Computed values

| Compound | Symmetry | Method | net magnetization [μ_B/atom] |
|---|---|---|---|
| triclinic magnesium chromate | P-1 | r²SCAN | 0.0 |